Computed values

1. freestanding (111)-oriented HfO₂ thin film 10 cation layers thick, cut from the ferroelectric orthorhombic Pca2_1 phase, polar along c, added OH⁻/H⁺ ion pairs at 1 per 45 Å² cell, anion on the positive face and cation on the negative: r2SCAN+rVV10 (remark: not checked against measurements) cation interlayer relaxation Δd_7,8 vs. bulk (counted from the P+ surface) 0.0 %, cation interlayer relaxation Δd_8,9 vs. bulk (counted from the P+ surface) 0.1 %, cation interlayer relaxation Δd_9,10 vs. bulk (counted from the P+ surface) -0.4 %